We ran r2SCAN+rVV10 on a single Cu adatom on a (1×1) Zn bilayer on Cu(111) (remark: this method missed its lab check on metal adatoms; the added element's arrangement is assumed; one such structure, met by chance) and found that its adsorption energy referenced to the free atom, for the incorporated or reconstructed state is -2.684 eV.